PBEsol run on Zr at the Σ13 (510)[001] symmetric tilt grain boundary in fcc Cu, one solute atom per 0.98 nm² (remark: only its sign in r2SCAN was checked against measurements) finished: change in ideal work of separation per segregant atom, Rice-Wang thermodynamic model, segregant at its most favourable site on either fracture surface (negative if embrittling) = 1.31 eV
r²SCAN run on Ni at the coincidence boundary between Mo (110) and 3C-SiC (111) terminated by Si, 0.84 nm² of interface per solute atom, surface cell ratio 6:5, relative rotation 19.5°, residual SiC strain 2.3% / 0.2% (remark: this method missed its lab check; an idealized interface, with no sites tried inside the SiC) finished: free-surface minus interface segregation energy per solute atom (Rice-Wang, negative = embrittling), with the solute on the Mo fracture surface = -0.46 eV, change in work of separation per unit area (solute on the Mo fracture surface) = -0.09 J m⁻²
PBEsol run on bcc W bicrystal with B at its Σ3 (110) twist boundary, areal solute density 1/0.85 nm⁻² (remark: only its sign in r2SCAN was checked against measurements) finished: change in ideal work of separation per segregant atom, Rice-Wang thermodynamic model, segregant at its most favourable site on either fracture surface (negative if embrittling) = -0.81 eV
RPBE run on Bi at the Σ5 (210)[001] symmetric tilt grain boundary in bcc Mo, one solute atom per 0.89 nm² (remark: only its sign in r2SCAN was checked against measurements) finished: ΔW_sep per solute atom (Rice-Wang), as-cleaved solute site, negative for embrittlement = -2.23 eV
PBEsol run on molybdenum at the coincidence-lattice interface between Ir(111) and the N-terminated (0001̄) face of wurtzite-structure AlN, 0.77 nm² of interface per solute atom, surface cell ratio 4:3, relative rotation 30°, residual AlN strain 1% / 1% (remark: the same calculation in r2SCAN missed its lab check; an idealized interface, with no sites tried inside the AlN; the fracture surfaces are metastable) finished: free-surface minus interface segregation energy per solute atom (Rice-Wang, negative = embrittling), with the solute on the Ir fracture surface = -0.17 eV
RPBE+D4 run on Ru at the coincidence interface of Cu(111) with two sheets of 2H-MoS2, 1.04 nm² of interface per solute atom, surface cell ratio 19:12, relative rotation 6.6°, residual MoS₂ strain -0.2% / -0.2% (remark: the same calculation in r2SCAN missed its lab check; an idealized interface, with no sites tried inside the MoS2; includes a transfer of charge that parted faces wouldn't have) finished: Δ(2γ_int) per solute atom in the Rice-Wang model, solute on the MoS₂ fracture surface (negative = embrittling) = 3.08 eV
PBEsol run on Cr at the Cu/TaN coincidence phase boundary, (111) plane of Cu against the N-terminated (0001) plane of WC-type TaN, 0.66 nm² of interface per solute atom, surface cell ratio 4:3, relative rotation 30°, residual TaN strain -0.6% / -0.6% (remark: the same calculation in r2SCAN missed its lab check; an idealized interface, with no sites tried inside the TaN; the two sides sheared, so it depends on the coverage; the fracture surfaces are metastable) finished: free-surface minus interface segregation energy per solute atom (Rice-Wang, negative = embrittling), with the solute on the Cu fracture surface = 1.58 eV
RPBE run on Ag at the Rh/TaN coincidence phase boundary, (111) plane of Rh against the Ta-terminated (0001) plane of WC-type TaN, 1.00 nm² of interface per solute atom, surface cell ratio 16:13, relative rotation 13.9°, residual TaN strain 1.5% / 1.5% (remark: the same calculation in r2SCAN missed its lab check; an idealized interface, with no sites tried inside the TaN; the conductor would break within itself first) finished: Δ(2γ_int) per solute atom in the Rice-Wang model, solute on the TaN fracture surface (negative = embrittling) = -1.39 eV
RPBE run on argon impurity at the (101̄1)[12̄10] symmetric tilt boundary in hexagonal close-packed ruthenium, areal solute density 1/0.66 nm⁻² (remark: only its sign in r2SCAN was checked against measurements) finished: ΔW_sep per solute atom (Rice-Wang), as-cleaved solute site, negative for embrittlement = -6.82 eV
PBEsol run on Mn substituting for Al at the coincidence interface of Al-terminated θ-CuAl2(001) with Ta-terminated WC-type TaN(0001), one solute atom per 1.08 nm², matched at 3:15 surface cells, rotated by 15°, TaN strained by 0.1% and -3.7% (remark: the same calculation in r2SCAN missed its lab check; an idealized interface, with no sites tried inside the TaN; the fracture surfaces are metastable; the conductor would break within itself first) finished: Δ(2γ_int) per solute atom in the Rice-Wang model, solute on the CuAl₂ fracture surface (negative = embrittling) = -1.50 eV
PBEsol run on Ti substituting for Ni at the Σ5 (310)[001] symmetric tilt grain boundary in fluorite NiSi2, one solute atom per 0.92 nm² (remark: not checked against measurements; may depend strongly on the coverage; the fracture surfaces are metastable; the cut leaves faces that lie above the crystal's plain ones) finished: ΔW_sep per solute atom (Rice-Wang), as-cleaved solute site, negative for embrittlement = 0.34 eV